First-principles data

* Cs2GeCl6 (caesium hexachlorogermanate) [Fm-3m, cubic]: BSE on r²SCAN chlorine K-edge XANES linear dichroic signal 0.00 Mb, energy of the first Cl K-edge peak below the conduction band minimum (BSE) 2.2 eV
* HfTe4Cl6 [P-1, triclinic]: BSE on r²SCAN chlorine K-edge XANES linear dichroic signal 0.22 Mb, energy of the first Cl K-edge peak below the conduction band minimum (BSE) -1.1 eV
* K3BrCl2 [P-3m1]: BSE on r²SCAN chlorine K-edge XANES linear dichroic signal 0.03 Mb, energy of the first Cl K-edge peak below the conduction band minimum (BSE) 0.3 eV
* Ca2CuO2Cl [R-3m, rhombohedral]: BSE on r²SCAN chlorine K-edge XANES linear dichroic signal 0.20 Mb, energy of the first Cl K-edge peak below the conduction band minimum (BSE) -1.3 eV
* GeH3Cl (monochlorogermane) [Cmc21, orthorhombic]: BSE on r²SCAN chlorine K-edge XANES linear dichroic signal 0.35 Mb, energy of the first Cl K-edge peak below the conduction band minimum (BSE) 3.1 eV